Within PBEsol on r2SCAN+rVV10 geometries, a free-standing (111) slab of polar orthorhombic (Pca21) Hf0.5Zr0.5O2 with 6 cation layers (polar axis c, Hf and Zr in alternate planes, with 1 × (OH⁻ added on the positive face and H⁺ added on the negative face), doped with 1 Si for Hf per 45 Å² cell, dopants in the outermost cation layer at the polarization's positive face) (remark: the same calculation in r2SCAN+rVV10 missed its lab check) is found to have a segregation energy from the film's middle (negative if favorable) of -1.250 eV per Si.